TiNiH [P4/mmm] by r2SCAN → calculated E_gap 0.0 eV
Co2Rh4GaAl [R-3m] by r2SCAN → maximum local magnetic moment 2.18 μB, Js 0.66 T, spin polarization ratio at the Fermi energy (absolute value) 87 %, energy of the lowest non-ferromagnetic order relative to the ferromagnetic state 31 meV per magnetic atom
Ni4Sn2Sr [No. 140] by r2SCAN+rVV10 → net magnetization 0.0 μ_B/atom
O31V12 [No. 6] by r2SCAN+U → E_form -2.2 eV/atom